1. CrB2 in P63/mmc: PBEsol+DMFT max. long-lived d moment (PM state) 0.163 Bohr magnetons, maximum instantaneous local moment of a d shell 1.859 Bohr magnetons
2. Cu3VS4 in I-42m, Ti substituting for V, 1 in 4: LDA (remark: doubtful: it includes the strain energy of another functional's geometry) substitution energy E_sub -0.92 eV
3. CaCr2B6 in Immm, neutral N interstitial, 27-atom cell: r²SCAN largest displacement magnitude among host-lattice atoms 0.257 Å
4. tetragonal As2 La1 Zn1(100) in #129, 8.1 Å film: r²SCAN vacuum work function 3.89 eV